When the reaction N(surface) + 3 HCl(g) → 3 Cl(surface) + NH3(g) on initially bare TiN(100) with 1.4 N per nm² removed and 3 Cl put in place of each (0.71 nm² slab cell) is calculated with rev-vdW-DF2//r2SCAN+rVV10 (remark: not checked against measurements), the integral reaction energy at this coverage, averaged from zero coverage is -3.25 eV.
We ran rev-vdW-DF2//r2SCAN+rVV10 on the reaction Cl(g) → Cl(surface) on Cl-covered InP(110) at a coverage of 4.1 Cl atoms/nm², starting from the clean surface (1.47 nm² slab cell) (remark: r2SCAN+rVV10 missed its lab check on metals; a rebuilt layer, which a real surface needn't reach) and found that its integral reaction energy at this coverage, averaged from zero coverage is -3.26 eV.
We ran RPBE//r2SCAN+rVV10 on the reaction 1/2 Cl2(g) → Cl(surface) on initially unpassivated silver (111) surface with chlorine adsorbed to an areal density of 1.2 atoms/nm² (0.86 nm² slab cell) (remark: r2SCAN+rVV10 missed its lab check) and found that its integral reaction energy at this coverage, averaged from zero coverage is -1.18 eV.
When the reaction OH(surface) + HF(g) → F(surface) + H2O(g) on AlN(10-10), with one OH on each top Al and one H on each top N, after replacing 1.1 OH per nm² by F (0.93 nm² cell) is calculated with r2SCAN+rVV10 (remark: not checked against measurements; the starting surface has a lower form), the integral reaction energy at this coverage, averaged from zero coverage is -0.44 eV.
We ran r2SCAN+rVV10 on the reaction O(surface) + H2S(g) → S(surface) + H2O(g) on rearranged form of bare monoclinic HfO2(001), after replacing 11.4 O per nm² by S (1.05 nm² slab cell) (remark: not checked against measurements; a rebuilt layer, which a real surface needn't reach) and found that its integral reaction energy at this coverage, averaged from zero coverage is 0.38 eV and its mean differential reaction energy over the coverage step from 8.5 per nm² to this coverage is 0.86 eV.
When the reaction H(g) → H(surface) on initially unpassivated palladium (111) surface with hydrogen adsorbed to an areal density of 11.4 atoms/nm² (0.79 nm² slab cell) is calculated with RPBE//r2SCAN+rVV10 (remark: r2SCAN+rVV10 missed its lab check; r2SCAN+rVV10's magnetism here may be an artefact), the integral reaction energy at this coverage, averaged from zero coverage is -2.61 eV.
When the reaction HCl(g) → Cl(surface) + 1/2 H2(g) on initially unpassivated molybdenum (100) surface with chlorine adsorbed to an areal density of 5.1 atoms/nm² (0.79 nm² slab cell) is calculated with r2SCAN+rVV10 (remark: this method missed its lab check; a rebuilt layer, which a real surface needn't reach; r2SCAN+rVV10's magnetism here may be an artefact), the integral reaction energy at this coverage, averaged from zero coverage is -2.51 eV.
We ran r2SCAN+rVV10 on the reaction OH(surface) + 1/2 F2(g) → F(surface) + 1/2 O2(g) + 1/2 H2(g) on rearranged OH-bearing amorphous InGaZnO4 slab with 0.9 F atoms per nm² in place of OH (1.16 nm² slab cell) (remark: not checked against measurements; one patch of a glass that a learned potential made) and found that its integral reaction energy at this coverage, averaged from zero coverage is -0.71 eV.
When the reaction O(g) → O(surface) on 4H-SiC(0001), with one H on each top Si atom, after adsorbing 6.1 O per nm² (0.98 nm² slab cell) is calculated with HSE06//r2SCAN+rVV10 (remark: r2SCAN+rVV10 missed its lab check on metals; a rebuilt layer, which a real surface needn't reach; on the hexagonally stacked one of this polytype's two terraces; this coverage is unstable against its neighbours, or a lower structure was missed), the integral reaction energy at this coverage, averaged from zero coverage is -6.39 eV.
When the reaction 1/2 Cl2(g) → Cl(surface) on Cl/Si(100), coverage 1.7 Cl nm⁻², adsorbed on the clean p(2×2) buckled-dimer reconstruction (1.18 nm² slab cell) is calculated with RPBE//r2SCAN+rVV10 (remark: r2SCAN+rVV10 missed its lab check on metals), the integral reaction energy at this coverage, averaged from zero coverage is -2.38 eV.
When the reaction HBr(g) → Br(surface) + 1/2 H2(g) on initially bare Si0.5Ge0.5(100), with buckled dimers (p(2×2)), after adsorbing 8.2 Br per nm² (1.23 nm² cell) is calculated with RPBE//r2SCAN+rVV10 (remark: r2SCAN+rVV10 missed its lab check on metals; a rebuilt layer, which a real surface needn't reach; one random arrangement of the alloy), the integral reaction energy at this coverage, averaged from zero coverage is -0.88 eV.
When the reaction 1/2 H2(g) → H(surface) on initially unpassivated nickel (111) surface with hydrogen adsorbed to an areal density of 9.6 atoms/nm² (0.62 nm² slab cell) is calculated with r2SCAN+rVV10 (remark: this method missed its lab check; its electronic state is in doubt), the integral reaction energy at this coverage, averaged from zero coverage is -0.59 eV and the mean differential reaction energy over the coverage step from 6.4 per nm² to this coverage is -0.64 eV.
When the reaction N(surface) + 3/2 Cl2(g) → 3 Cl(surface) + 1/2 N2(g) on initially bare β-Si3N4(10-10), after replacing 0.8 N per nm² by 3 Cl each (1.32 nm² cell) is calculated with RPBE//r2SCAN+rVV10 (remark: not checked against measurements; a rebuilt layer, which a real surface needn't reach), the integral reaction energy at this coverage, averaged from zero coverage is -8.98 eV.
We ran rev-vdW-DF2//r2SCAN+rVV10 on the reaction HCl(g) → HCl(surface, split or whole) on rearranged OH-bearing amorphous Al2O3 surface at an adsorbed HCl coverage of 5.4 nm⁻² (1.11 nm² slab cell) (remark: not checked against measurements; a rebuilt layer, which a real surface needn't reach; one patch of a glass that a learned potential made) and found that its integral reaction energy at this coverage, averaged from zero coverage is -0.92 eV and its mean differential reaction energy over the coverage step from 3.6 per nm² to this coverage is -0.63 eV.
When the reaction HCl(g) → HCl(surface, split or whole) on (10-10) surface of wurtzite ZnO with 4.5 HCl per nm² adsorbed on the bare surface (1.34 nm² slab cell) is calculated with RPA@PBEsol//r2SCAN+rVV10 (remark: not checked against measurements), the integral reaction energy at this coverage, averaged from zero coverage is -2.06 eV.
When the reaction O(surface) + 2 HCl(g) → 2 Cl(surface) + H2O(g) on (111) surface of cubic bixbyite In2O3, initially clean, after substitution of 2 Cl for each of 5.1 O atoms per nm² (1.78 nm² slab cell) is calculated with r2SCAN+rVV10 (remark: not checked against measurements; a rebuilt layer, which a real surface needn't reach), the integral reaction energy at this coverage, averaged from zero coverage is -1.96 eV and the mean differential reaction energy over the coverage step from 3.4 per nm² to this coverage is -1.08 eV.